With vdW-DF3-opt1, we obtain for Ge substituting for Bi (11-fold site) in a sheet of CuBi (1 in 16) a density of states N(E) averaged over approximately EF ± 0.4 eV of 0.342 states/eV per atom.